Simulation summary

1. CsICl4 [C2/c]: DFT-HSE06 calculated energy gap 3.48 eV
2. MnTaO4 [P-1]: r²SCAN+U Néel temperature TN 15 K, T_ord (mean field) 61 K, Curie-Weiss temperature θCW -57 K, magnon bandwidth 7.1 meV, maximum spin wave speed c_max 3.4 km s⁻¹, lowest spin-wave speed c_min 0.65 km s⁻¹
3. As1 Mn1 O6 Pa1 [P-31c]: r²SCAN+U Curie-Weiss temperature θCW -18 K
4. Co1 Ni1 Zr6 [Amm2]: DFT-r2SCAN closest Zr–Co contact distance 2.58 Å, closest Zr–Ni contact distance 2.61 Å
5. Ca2 Mn1 O6 Pu1 [R-3]: r²SCAN+U electron DOS effective mass 4.7 mₑ, conduction band effective density of states Nc at room temperature 2.6e+20 per cm³, energy distance to the next-lowest conduction band with the same spin orientation 0.00 eV, absolute energy difference between the majority- and minority-spin conduction band edges 1.13 eV, effective mass of a hole (m*h) 1.3 mₑ, mdh* 3.6 mₑ
6. Bi2 Mo1 O6 [I-42m]: DFT-HSE06 calculated energy gap 3.90 eV [expt.: Bi2 Mo1 O6 (Pca21): band gap 2.7 eV (direct, approximate)]
7. AgCo2Te4 [Fd-3m]: DFT-r2SCAN real part of the dielectric function at 633 nm 1.1, Im(ε) at 633 nm 14
8. Ga1 Pd1 Sc1 Zn1 [F-43m]: DFT-r2SCAN closest Pd–Ga contact distance 2.74 Å, closest Sc–Pd contact distance 2.74 Å, closest Sc–Zn contact distance 2.74 Å
9. As3 Ba3 Sc1 [P2_1/c]: r²SCAN+rVV10 elastic tensor component C11 62.9 GPa, elastic tensor component C12 25.2 GPa, elastic tensor component C13 28.8 GPa, elastic tensor component C22 51.0 GPa, elastic tensor component C23 23.5 GPa, elastic tensor component C33 59.4 GPa
10. Ir2 Pt5 Rh5 [C2/m]: DFT-r2SCAN ħω_p (intraband, unscreened) 6.87 eV, minimum unscreened plasma energy over polarizations 6.38 eV, −ε1/ε2 at 633 nm 1.1, solar absorptance αs (opaque) 18 %, luminous transmittance of a 10 nm thick film 12 %, hyperbolic bandwidth 0.00 eV
11. C13H14FNO6 [P-1]: r²SCAN+rVV10 shifted to the HSE06 gap refractive index at 589 nm in a direction 26° from the a axis 1.59, principal index of refraction at λ = 589 nm with vibration direction 42° from c 1.78, index of refraction at 39° to the b-axis for a wavelength of 589 nm 1.81
12. Co3 Fe1 Ir4 [I4/mmm]: DFT-r2SCAN local magnetic moment on Fe -3.10 μ_B, local magnetic moment on Ir 0.18 μ_B